{"compound": "magnesium cadmium zinc telluride (Mg2Cd2ZnTe5)", "space_group": "Cm", "system": "Cu_{i} (q = 0) defect, pure-element reservoirs, 40-atom supercell", "method": "r²SCAN+D3(BJ)+SOC", "remark": "doubtful: it includes the strain energy of another functional's geometry", "energy of formation [eV]": 2.13}
{"compound": "Y-Co-Ga compound YCo2Ga2", "space_group": "I4/mmm", "method": "r2SCAN", "electronic density of states near the Fermi level (within about 0.2 eV) [states/eV per atom]": 0.496, "Hill-averaged shear modulus GH [GPa]": 56.23, "Hill Young's modulus EH [GPa]": 146.4, "C11 [GPa]": 194.7, "C12 [GPa]": 88.62, "C13 [GPa]": 89.50}
{"compound": "KVS2O8", "space_group": "R-3", "system": "N_{O} defect (4-fold site), substituted fraction x = 1/32", "method": "PBEsol", "net spin magnetic moment per cell [Bohr magnetons]": 7, "highest spin moment of any atom [Bohr magnetons]": 1.530}
{"compound": "barium gold silicide (Ba2Au3Si)", "space_group": "Pmm2", "system": "O_{i} (q = 0) defect, pure-element reservoirs, 24-atom supercell", "method": "r2SCAN", "energy of formation [eV]": -4.17}
{"compound": "perovskite Ti3AlC", "method": "HSE06", "electronic density of states near the Fermi level (within about 0.4 eV) [states/eV per atom]": 0.453}
{"compound": "HMnCl3", "space_group": "P-1", "method": "rVV10", "remark": "not the ground state; doubtful", "hole effective mass (harmonic mean over directions) [m0]": 1.478}
{"compound": "Zr2Sn3S5Se5", "space_group": "Cm", "system": "sheet, 2 layers", "method": "LDA", "electronic density of states near the Fermi level (within about 0.2 eV) [states/eV per atom]": 0.155}
{"compound": "scandium hafnium zirconium nitride (Sc3Hf2ZrN6)", "space_group": "C2/m", "method": "r²SCAN+SOC", "electronic density of states near the Fermi level (within about 0.4 eV) [states/eV per atom]": 0.224}